Calculated properties

With TASK on r2SCAN+rVV10 geometries, we obtain for a polar Pca2_1 ZrO₂(001) slab between the (110) faces of two tungsten electrodes shorted together (8 cation planes thick, bcc W strained to fit the film, abrupt single-domain model, polarization counted from cubic fluorite, with 1/2 F added for each outermost cation at its top interface, polarized toward the top interface) (remark: the same calculation in HSE06 missed its lab check) an electron barrier height for polarization directed away from the interface of 1.89 eV, a Schottky barrier for electrons ΦBn (P toward the contact) of 2.05 eV, a hole injection barrier at the electrode from which the polarization points away of 3.23 eV and a hole barrier height for polarization directed toward the interface of 3.06 eV.
With HISS, we obtain for a Cᵢ-Mg_{Si} pair in 4H-SiC (at the k site of the Si sublattice, magnetization 0 μB (charge state +2) and 1 μB (charge state +1), metastable geometry in charge state +1) (remark: the same atoms are lower as another defect; such values missed their lab check) a vertical optical emission energy, conduction band to defect, charge +2 before capture of 1.81 eV, a vertical photoionisation energy for electron release from charge state +1 of 3.13 eV, a classical (Franck-Condon) emission energy for radiative hole capture at charge +1 of 0.55 eV and a Franck-Condon photoionization energy for hole release from charge +2 of 1.87 eV.
With r2SCAN meta-GGA, we obtain for In on Ni's site in amorphous Ni50Zr50 (mean over sites) (remark: a learned potential made the glass) a q_Bader(In) of -1.16 e, a VB(In) of 24.8 Å3, an atomic magnetic moment of In of 0 Bohr magnetons and a nearest-neighbour distance from In of 2.64 Å.
With rev-vdW-DF2 with HSE06 band edges, we obtain for Cd on W's site in WO3 (P21/c) (with the pure elements as reservoirs) (remark: not checked against measurements) a formation energy with the Fermi level at midgap of 9.94 eV and a preferred defect charge q with the electron chemical potential at mid-gap of 0.00 e.